Simulation summary

| formula | system | functional | remark | TS energy vs. gas-phase reactant [eV] |
|---|---|---|---|---|
| HBr* → Br* + H* on Br-precovered Mo(110) (6.2 Br atoms/nm²) | lateral cell area: 1.12 nm² | RPBE//rev-vdW-DF2 | any barrier to entering the layer is left out; the saddle is mainly another motion than the bond's breaking | 0.26 |
| the reaction RuCp2* → Ru(cyclo[CCHCHCHCH])(Cp)* + H* on Ru(0001) precovered with 5.0 O per nm² | 1.59 nm² cell | optB88-vdW//rev-vdW-DF2 | the same calculation in rev-vdW-DF2 missed its lab check on clean surfaces' barriers; any barrier to entering the layer is left out | -0.66 |